DFT results

Formula; Case; Theory; Remark; Isotropic ¹¹⁵In HFCC [MHz]; A_min(¹¹⁵In) (hyperfine principal value of smallest magnitude) [MHz]; ¹¹⁵In A-tensor principal value (middle by absolute value) [MHz]; Principal value of A(¹¹⁵In) with the largest magnitude [MHz]
amorphous In-Ga oxide (In:Ga = 1:1); "In atom (neighbours O at 2.02, 2.11, 2.13, 2.16 and 2.22 Å; nearest metal In at 3.12 Å; 2.3 Å from the defect) at an O vacancy (charge +1; the missing O was bonded to 3 In and 1 Ga; nearest metals Ga at 1.8 Å, In at 2.3 Å, In at 2.6 Å, In at 2.7 Å and Ga at 3.6 Å)"; r²SCAN; "not checked against measurements; a learned potential made the glass; this method's Ga and In couplings were 30 to 70% too small in two measured radicals; the isotropic part lacks core polarization; this form is never the stable one in HSE06"; 211; 195; 197; 239